Calculated properties

r2SCAN+D3(BJ) run on Zn4Hf3SnO12 [P-1] finished: average ε∞ = 4.534, long-wavelength refractive index n∞ averaged over polarisation directions = 2.129